Simulation summary

[r²SCAN+D3(BJ)] In2GaP2As in Imm2, (100) surface, 8.2 Å film: electron affinity = 3.90 eV
[GGA-PBEsol] orthorhombic ordered Ta0.25Nb0.75Ru (010) surface in Cmmm, 11.9 Å film: density of states within about 0.2 eV of the Fermi level = 0.872 states/eV per atom
[RPBE+D3] Al2NP in P3m1, (11-20) surface, 3.5 Å film (remark: doubtful: it includes the strain energy of another functional's geometry): surface energy = 0.55 J/m²
[DFT-LDA] orthorhombic MgCO3 (magnesium carbonate) in Pnma, (110) face, 4.7 Å film: computed smallest direct gap = 3.942 eV
[GGA-PBE] B2 nickel monoaluminide (110) surface, 8.2 Å film: surface energy = 1.60 J/m²
[r²SCAN+D3(BJ)] CrB-type calcium monosilicide (001) surface, 9.7 Å film (remark: doubtful): density of states within about 0.2 eV of the Fermi level = 0.210 states/eV per atom
[DFT-LDA] orthorhombic YScInN3 in Imm2, Ba_Y defect, 1 in 5 (remark: doubtful: the moment doesn't fit the electron count, so bands are partly filled on this k-mesh): computed widest gap near the Fermi level = 1.152 eV, computed gap between filled and empty levels = 0.000 eV
[GFN1-xTB (tight binding)] hexagonal CSi5 in P-6m2: density of states within about 0.4 eV of the Fermi level = 0.136 states/eV per atom
[GGA-PBEsol] tetragonal PtPdSi in I-4m2, neutral V_Pd defect, 24-atom cell, from the pure elements: formation energy = 1.69 eV
[GGA-PBE] cubic SrH2 (strontium dihydride) in Fm-3m, (111) face, 10.2 Å film: electron affinity = 2.50 eV
[r²SCAN] tetragonal BaSrCaReS6 in I-4 (remark: doubtful: it includes the strain energy of another functional's geometry): energy of mixing from Ba2CaReS6 and Sr2CaReS6 in the I4/m structure = -1.396 meV/atom
[r²SCAN] orthorhombic TaWMo2Si8 in Pmmm, In_Si defect (next to 4 Mo, 5 Si and 1 Ta), 12.5% In: density of states within about 0.4 eV of the Fermi level = 0.286 states/eV per atom
[revPBE] rhombohedral SrZrN2 in R-3m, neutral V_Zr defect, 28-atom cell (remark: doubtful: the moment doesn't fit the electron count, so bands are partly filled on this k-mesh): net spin moment of the cell = 3.331 μB, largest spin moment on one atom = 0.340 μB
[r²SCAN+SOC] WRuO4, (010) film, about 14 Å thick ({110} on the underlying tetragonal axes): density of states within about 0.2 eV of the Fermi level = 0.371 states/eV per atom
[RPBE+D3(BJ)] orthorhombic SbSeI (antimony selenide iodide) in Pnma, Te_I defect, 12.5% Te: net spin moment of the cell = 0.999 μB, largest spin moment on one atom = 0.674 μB
[GGA-PBEsol] cubic Ba2CoWO6 in Fm-3m, Cu_Co defect, 1 in 4 (remark: doubtful): density of states within about 0.4 eV of the Fermi level = 0.337 states/eV per atom, spin polarisation near the Fermi level = -72.82 %
[rev-vdW-DF2] monoclinic MoSeTe in C2/m, two-dimensional structure, 1 layer: mean distance to the nearest neighbour = 2.600 Å, height between the outermost atoms = 3.683 Å, lattice constant a = 3.422 Å, lattice constant b = 5.911 Å
[GGA-PBEsol] tetragonal In2Te5 (diindium pentatelluride) in I4/m: formation energy = -0.20 eV per atom [lab value: In2Te5 (phase not stated): formation enthalpy = -45.8 kcal/mol (298 K)]
[GGA-PBE] orthorhombic ZrWGe2Si2 (010) surface in Amm2, 4.8 Å film: density of states within about 0.2 eV of the Fermi level = 0.681 states/eV per atom
[DFT-LDA] tetragonal Y2BiO2 (100) surface in I4/mmm, 7.8 Å film: work function = 3.57 eV
[GGA-PBE] cubic ordered Sn0.5Ge0.5 (110) surface in F-43m, 6.6 Å film, hydrogen-capped: ionization potential = 4.66 eV
[r²SCAN] marcasite-type ruthenium diantimonide, neutral Ru_Sb defect, under +0.8% of biaxial strain in the (001) plane, 24-atom cell: computed gap between filled and empty levels = 0.030 eV
[GGA-PBEsol] wurtzite cadmium(II) selenide in P63mc: computed smallest direct gap = 0.542 eV [lab value: band gap = 1.75 eV (n-type)]
[PBE+D3(BJ)] monoclinic ZrSnSe4 in P2/m, two-dimensional structure, 1 layer: density of states within about 0.2 eV of the Fermi level = 0.217 states/eV per atom